YTi3N4 [Pm-3m] by PET-OMAD-S (machine-learned potential) → bulk modulus B 246 GPa